MACE-MPA-0 (machine-learned potential) predicts that the cadmium scandium aluminum oxide Cd2ScAl3O8 in R-3m, #166 (remark: without LO-TO splitting) has a maximum zone-center phonon frequency (no LO-TO splitting) of 696 cm^-1. GGA-PBE gives Y2GeSiO7 in Cm, #8 (-0.75% uniaxial strain along [001]) an electron effective mass m* of 0.48 m_0. r²SCAN gives the hafnium titanium germanide HfTiGe2 in Amm2, #38 a density of electronic states g(E) within roughly 0.2 eV on either side of the Fermi level of 0.373 states/eV per atom and an average electron speed at the Fermi level of 4.401 10⁵ m/s. SCAN gives cubic GeTiO3 a volume per atom of 11.5 Å³ per atom. EAM (force field) predicts that intermetallic TiTaAgCu2 in I4mm, #107 (remark: without LO-TO splitting) has a maximum zone-center phonon frequency (no LO-TO splitting) of 267 cm^-1. HSE06@PBE predicts that w-AlN (+2.4% biaxial strain in the (0001) plane) has a calculated energy gap of 5.02 eV. In experiments on unstrained AlN (adamantine, P63mc), the band gap is 6.2 eV (300 K). GGA-PBEsol predicts that Cu3Au-type TiZn3 (-1% uniaxial strain along [110]) has a density of electronic states g(E) within roughly 0.2 eV on either side of the Fermi level of 0.754 states/eV per atom, an average electron speed at the Fermi level of 3.561 10⁵ m/s, a strain energy of 0.408 meV per atom and a uniaxial normal stress (compression negative) of -0.876 GPa. SevenNet-l3i5 (machine-learned potential) predicts that Mg2SnSiO6 in Cm, #8 has a volume per atom of 12.1 Å³ per atom.